DFT results

Crystal, Symmetry, Functional, Bulk modulus B [GPa]
Ru2SnSeS2, Pc, GGA-PBEsol, 138
ordered NaBr0.5Cl0.5, P4/mmm, PET-OMat-S (machine-learned potential), 21
BeCdSn2P4, I-4, GGA-PBE, 65
Sc4AlRu3, Im-3m, r²SCAN, 134
Al4MgZnO8, F-43m, MACE-MPA-0 (machine-learned potential), 192
Mg3S2Te, P31m, GGA-PBEsol, 48
PtNiSi, F-43m, GGA-PBEsol, 209
La3Rh3SnSb2, Amm2, MACE-MPA-0 (machine-learned potential), 91
Mo2WGeSi5, Cm, PET-OMAD-S (machine-learned potential), 201
ordered Sn0.75Si0.25S2, C2, PET-OMat-S (machine-learned potential), 14
CuAgO, Cmme, MACE-MPA-0 (machine-learned potential), 70
Ta2NbSi6, C222, PET-OMat-S (machine-learned potential), 178
ordered In0.5Al0.5As0.5P0.25Sb0.25, Amm2, PET-OMAD-S (machine-learned potential), 58
Cs2AgAuO2, Fmmm, SevenNet-l3i5 (machine-learned potential), 23
Pd4ZnAl, Pmn2_1, PET-MAD-S 1.6 (machine-learned potential), 151
B4PN3, Cm, GFN1-xTB (tight binding), 287
GaAl2P2As, Cm, MACE-MPA-0 (machine-learned potential), 88
ordered Cs0.75Rb0.25F, Pm-3m, GGA-PBEsol, 26
TiNb2Mo2N5, P3m1, PET-OMat-S (machine-learned potential), 312
ordered Ge0.5Sn0.25Si0.25O2, Immm, SevenNet-l3i5+D3(BJ) (machine-learned potential), 209
WMoSe4, P-6m2, MACE-MPA-0+D3(BJ) (machine-learned potential), 61
3C-germanium carbide, -, PET-OMat-S (machine-learned potential), 163
YScInN3, P3m1, PET-OMAD-S+D3(BJ) (machine-learned potential), 187
ordered Hf0.5Ti0.5B, Pmn2_1, GGA-PBEsol, 209